Simulation summary

Crystal; Space group; Functional; Magnetic moment per atom [μ_B/atom]
PtCu3O6; P1; r2SCAN+U; 0.00
Y2Fe3Ir2B4; Fmmm; r²SCAN; 0.00
Na3MnV2Se6; C2/m; r²SCAN; 0.67
CsFeBP2O9H; P2_1/c; r2SCAN+U; 0.00
Mn5Ge3B; P6_3/mcm; r²SCAN; 1.47
PuYbGe2O7; C2; r²SCAN; 0.00
fresnoite-type VBa2Si2O8; -; r2SCAN+U; 0.00
IrCoMnSi; F-43m; r²SCAN; 1.25
PdIrFe2; Pmmm; r²SCAN; 0.00
ZnNi6Fe5; Immm; r²SCAN; 1.53
SnAl3Ni12; P4/mmm; r²SCAN; 0.19
CuK2Br2Cl2; Fmmm; r2SCAN+U+rVV10; 0.00
U3Cs4Si4O17; Cm; r2SCAN+U; 0.14
Ag2TlF6; P2_1/c; r²SCAN; 0.11
Pt3Ni4; Immm; r²SCAN; 0.65
CuNi2Mn3P6O24; P1; r2SCAN+U; 0.33
NiCa2H6; Fm-3m; r²SCAN; 0.00
AgCeBaSe2S; Cmcm; r2SCAN+rVV10; 0.00
ZnNi4Mn; P-1; r²SCAN; 0.96
NiKCs2F6; I4/mmm; r2SCAN+U; 0.10
YCr3O9; P1; r2SCAN+U; 0.00
Mn2ZnTe4; Fd-3m; r2SCAN+rVV10; 1.14
PbAmI4; C2/m; r2SCAN+rVV10; 0.00
VO5S; P-1; r2SCAN+U; 0.14